Computed values

| Formula | Case | Functional | Remark | Result |
|---|---|---|---|---|
| amorphous In-Zn oxide (In:Zn = 2:1) | O atom (neighbours Zn at 1.94 Å (which has 4 O), In at 2.17 Å (5 O), In at 2.28 Å (5 O), In at 2.33 Å (5 O)), defect-free, quenched sample 3, 1 eV broadening, energy scale calibrated to ZnO's measured peak | r2SCAN with a full core hole | such values missed their lab check; a learned potential made the glass | onset energy of the oxygen K-edge NEXAFS spectrum at the 0.25 Mb level 531.43 eV; absorption-weighted mean photon energy ⟨E⟩ at the O K edge from 528 to 548 eV 538.40 eV; O K-edge XAS peak position (1st of 5 peaks) 533.3 eV; O K-edge XAS peak position (peak 2 of 5) 537.2 eV; E_peak (O K-edge absorption, peak 3 of 5) 539.9 eV; E_peak (O K-edge XAS, peak 4 of 5) 542.6 eV |
| amorphous gallium zinc oxide with an atomic Ga:Zn ratio of 5:1 | O atom (neighbours Ga at 1.82 Å (which has 4 O), Ga at 1.83 Å (4 O), Zn at 2.02 Å (5 O)), pristine structure from quench run 3, 1 eV line broadening, absolute energy scale set by the measured peak of ZnO | r2SCAN with a full core hole | such values missed their lab check; a learned potential made the glass | onset energy of the oxygen K-edge NEXAFS spectrum at the 0.25 Mb level 532.80 eV; absorption-weighted mean photon energy ⟨E⟩ at the O K edge from 528 to 548 eV 538.51 eV; O K-edge absorption peak energy (single peak) 534.6 eV |